When a (10-10) slab of Bi2GaHf3Zr3 [P-62m, hexagonal] (13.2 Å film) is calculated with HSE06, the theoretical energy band gap is 0.00 eV. When a (10-10) film of C2NZr3 (about 8 Å thick ({211} on the underlying cubic axes), with O for the outermost C) is calculated with HSE06, the theoretical energy band gap is 0.00 eV.